DFT results

tetragonal Fe₃GeO₄ (I4̄2m), external pressure of 1.5 GPa by HSE06 hybrid DFT (remark: not the ground state) => volume 12.8 Å³ per atom
VMo3S7Se (Cm), -1% uniaxial strain along [001] by rVV10 => volume 18.5 Å³ per atom